Calculations on Zr₅Cu₂Al in I4/mmm with rSCAN (remark: doubtful: it includes the strain energy of another functional's geometry) yield a formation energy of -0.21 eV/atom.

With PBEsol, we obtain for Y3O2 in R-3m (on the lattice of Y3N2) a shear modulus (Hill average) of 45.09 GPa, a Young's modulus (Hill average) of 114.6 GPa, an elastic constant C11 of 165.7 GPa, an elastic constant C12 of 53.34 GPa, an elastic constant C13 of 45.98 GPa and an elastic constant C33 of 133.1 GPa.

Calculations on AuSbO₂ in R-3m ((0001) plane strained biaxially by -3%) with AM05 (remark: doubtful: the gap is so narrow that the bands may be crossed or inverted) yield a calculated band gap of 0.03 eV.

Calculations on Cu2CrSe4 in I-42m (+2% uniaxial strain along [001], other dimensions held) with SCAN+rVV10 yield a calculated band gap of 0.23 eV.

With r²SCAN, we obtain for Zr₄O₂SbS in P-6m2 (strained +2.25% in shear between [0001] and [1-100]) a mean distance to the nearest neighbour of 2.409 Å, a shortest distance from Sb to its first shell of neighbours of 2.927 Å and a longest distance from Sb to its first shell of neighbours of 3.000 Å.

With PET-OMat-S (machine-learned potential), we obtain for PtIr2Si2 in P-3m1 a shear modulus (Hill average) of 43.47 GPa, a Young's modulus (Hill average) of 121.9 GPa, an elastic constant C11 of 323.0 GPa, an elastic constant C12 of 212.4 GPa, an elastic constant C13 of 179.2 GPa and an elastic constant C33 of 197.3 GPa.

Calculations on Sc6HfGeN in F-43m with PET-OMat-S (machine-learned potential) (remark: without LO-TO splitting) yield a highest zone-center phonon of 443 cm-1.

Calculations on Sc₂Ni₂Zn in Immm (4 GPa) with SOGGA yield a volume of 14.8 Å³/atom.

With HSE06+D3, we obtain for C₂H₈FN₄O₄P in Cc (-2.4% strain along [001], no Poisson relaxation) a mean distance to the nearest neighbour of 1.151 Å, a shortest distance from P to its first shell of neighbours of 1.481 Å and a longest distance from P to its first shell of neighbours of 1.572 Å.

Calculations on Sr₂TiNbO₆ in I4/m with MACE-MPA-0 (machine-learned potential) yield a lowest optical phonon at the zone centre (negative if imaginary) of -28.59 cm⁻¹.

Calculations on CsRb₃Mg₂Sn₂ in Pm with HSE06 yield a calculated smallest direct gap of 0.766 eV.

Calculations on YZrPt₆ in P4/mmm with HSE06 yield a calculated band gap of 0.00 eV.